{"formula": "gas-phase reaction Al(EtCp)(CH3)2 → Al(EtCp)(CH3) + CH3", "xc": "a collision-limit estimate on CCSD(T)//PBE0-D3(BJ) with Lindemann falloff", "remark": "not checked against measurements", "log k upper limit (base 10, k in s⁻¹) at 300 °C and 100 Pa N2": -11.0}
{"formula": "polar orthorhombic HfO2 (space group Pca2₁)", "case": "film orientation (101), biaxial strain -2%, domain state: single, tensor axes: 1 = long axis, 3 = P direction from the fluorite reference", "xc": "DFT (PBEsol)", "remark": "not checked against measurements", "elastic constant C11 [GPa]": 432, "elastic constant C22 [GPa]": 394, "elastic constant C33 [GPa]": 394, "elastic constant C23 [GPa]": 139, "elastic constant C13 [GPa]": 136, "elastic constant C12 [GPa]": 184}
{"formula": "normal O site near the interface of an amorphous Al2O3 film on amorphous InGaZnO4", "case": "1.4 Å into the amorphous Al2O3 from interface 2, total charge +1, reaction: among the atoms of O-H, a step that breaks In-O, In-O, In-O, Zn-O, O-Al, O-H, Al-O and Al-O and forms In-O, In-O, In-O, O-Al, O-Al and O-H", "xc": "r²SCAN + harmonic transition-state theory", "remark": "one path at one site in one model; a more direct path may be much lower; may include a change elsewhere in the stack; an end point may not be fully relaxed; only H's modes are counted; no tunnelling; not checked against measurements", "kH/kD for the forward reaction at 125 °C": 3.8, "kH/kD for the forward reaction at 400 °C": 2.4}
{"formula": "a-Al2O3 slab with 7.2 surface OH per nm²", "case": "reaction Ru(cymene)(chd) → Ru(cymene)* + chd (Ru(cymene)(chd) = (1,3-cyclohexadiene)(p-cymene)ruthenium), 1.11 nm² periodic slab model", "xc": "HSE06-D3(BJ)//r²SCAN+rVV10", "remark": "not checked against measurements; one patch of a glass that a learned potential made; other bonds change too; the adsorbed product is no minimum; the slab has a lower form", "by-product desorption energy [eV]": 1.03}
{"formula": "the gas-phase dissociative electron attachment e⁻ + MgH(NH2) → Mg(NH2) + H⁻", "xc": "r²SCAN-D4//ωB97X-D3(BJ)", "remark": "not checked against measurements", "thermochemical reaction threshold ΔE(0 K) [eV]": 2.17}
{"formula": "Si(OH)2F-OSi(OH)3 + NH2OH(aq) (Si–O cleavage, attack via the etchant's O, SiO2 cluster model)", "case": "explicit solvation by 3 further H2O, 1 mol dm⁻³ etchant, by an associative mechanism", "xc": "B3LYP-D4/C-PCM", "remark": "this method missed its lab check", "Gibbs free energy rise ΔG (25 °C, between the two barrier-defining points of ωB97M-V) [kJ/mol]": 72.0}
{"formula": "a-SiO2 slab with 4.1 surface OH per nm²", "case": "reaction Mo(CO)6 → Mo(CO)5* + CO at a full inhibitor layer of CF3COOH (bound by CF3COOH + OH* → C2O2F3* + H2O; 3.4 per nm²), 1.45 nm² periodic slab model", "xc": "HSE06-D3(BJ)//r²SCAN+rVV10", "remark": "not checked against measurements; one patch of a glass that a learned potential made; the slab has a lower form", "reaction energy with the products still adsorbed, referenced to the separated reactants [eV]": 1.03, "reaction energy from the separated reactants to the separated products [eV]": 1.18}
{"formula": "intermediate in the aqueous oxidation of the Si-H bond of SiH(SiH3)2-H (a cluster model of silicon) by HO2⁻", "case": "3 further explicit waters, etchant at 1 mol/L, multistep oxidation; at this point: adduct", "xc": "ωB97M-V/SMD//B3LYP-D4", "Wiberg bond index of the Si–H bond to the leaving group": 0.77, "IAO charge on the central Si atom [e]": 0.36, "intrinsic atomic orbital (IAO) charge of the departing hydrogen [e]": -0.26, "WBI(Si–O, new bond)": 0.30}
{"formula": "H-covered 4H-SiC(0001)", "case": "reaction CH4(g) + H* → CH3* + H2(g) (exchange with a surface group; the two bonds swap partners) at a surface Si atom, 0.98 nm² cell", "xc": "RPBE//r²SCAN+rVV10", "remark": "not checked against measurements", "activation energy from the adsorbed state [eV]": 3.68, "transition state energy with respect to the isolated reactants [eV]": 3.71, "Ea,rev (from adsorbed products) [eV]": 3.19, "overall kinetic barrier for reaction and desorption (largest cumulative climb between any state and a later one) [eV]": 3.71}
{"formula": "6-monolayer-thick MoSe2 film with AbA/BcB/CaC/AbA/BcB/CaC stacking order", "case": "registry given bottom first, anions in caps", "xc": "DFT-LDA", "remark": "not checked against measurements", "valence band edge referenced to the upper vacuum level [eV]": -5.271, "vacuum-aligned CBM (top-side vacuum reference) [eV]": -4.589}
{"formula": "tantalum carbide", "sg": "Fm-3m, no. 225", "case": "interstitial boron, lowest-energy site, B coordinated by 3 C and 1 Ta, B from B2H6 with H2 as by-product", "xc": "r²SCAN+rVV10 on rescaled r²SCAN geometries", "remark": "not checked against measurements", "solution energy without ZPE correction [eV]": 4.03, "solution energy including r2SCAN zero-point energy [eV]": 3.72}
{"formula": "bare Ru(0001)", "case": "reaction Hf(MeCp)2Me(OMe) → Hf(MeCp)2(OMe)* + Me* (Hf(MeCp)2Me(OMe) = methoxo(methyl)bis(methylcyclopentadienyl)hafnium) at a full inhibitor layer of butylphosphonic acid (bound by BuPO3H2 → PC4H10O3* + ½ H2; 5.7 per nm²), less one molecule per cell,, 1.57 nm² cell, gas at 10 Pa", "xc": "transition-state theory on optB88-vdW//r²SCAN+rVV10", "remark": "not checked against measurements; a surface atom is drawn up, over an unknown barrier; from a constrained structure, not a true saddle; its electronic state is in doubt; the final products' energy is unknown; the reference layer relaxed to a lower form; with estimated vibrations", "log10(net TOF / s⁻¹) at 150 °C, without competing reactions": -81.3, "log10(net TOF / s⁻¹) at 250 °C, without competing reactions": -66.7, "log10(net TOF / s⁻¹) at 350 °C, without competing reactions": -56.7}